Q: What does HSE06-D3(BJ)//r2SCAN+rVV10 with a ωB97M-V cluster correction give for the reaction O-SiHCl2* + H2O → O-SiCl2(OH)* + H2 (co-reactant's ligand exchange; following O-H* + SiHCl3 → O-SiHCl2* + HCl; the grafted Si is bonded to one O of the surface) on α-cristobalite SiO2(101) with a single-silanol surface concentration of 4.9 × 10¹⁴ cm⁻² (1.63 nm² supercell) (remark: r2SCAN+rVV10 missed its lab check on barriers)?
A: The forward barrier from the adsorbed state is 1.50 eV, the energy of the activated complex with the isolated reactants taken as zero is 0.81 eV and the reverse barrier from the adsorbed products is 2.04 eV.

Task: estimate the r2SCAN+rVV10 result for the etch step Cl2(g) → Cl (on a further Ge) + Cl (on a further Ge), with the surface's Ge-Ge and Ge-Ge parted, and Ge-F formed (the first reaction of Cl2 near the Ge-Ge back bond of (*Ge)GeF3; once the site has reacted with 2 F2) on Ge(111) whose top-layer Ge atoms each carry one F (1.25 nm² surface cell) (remark: this method missed its lab check on barriers; an adsorbed atom starts beneath the surface; another bond may react more easily).
Answer: activation energy Ea, referenced to the adsorbed state 0.91 eV, relative energy of the transition state, with the separated reactants as zero 0.62 eV and overall energy barrier (largest energy rise from any state to any later state) 0.91 eV

Q: What does r2SCAN+rVV10 give for the etch step (*Si)(*SiH)2SiH + H2O(g) + NH3(g) → (*Si)(*SiH)2Si(OH) + H2(g) + NH3(g) (H2O replacing H, with NH3 as the proton's relay) on slab of Si(110) whose top-layer atoms are each capped with one H (1.25 nm² surface cell) (remark: this method missed its lab check on barriers)?
A: The forward barrier from the adsorbed state is 0.95 eV, the transition-state energy minus the sum of the isolated reactant energies is 0.34 eV and the ΔE‡_rev (from an intermediate) is 1.22 eV.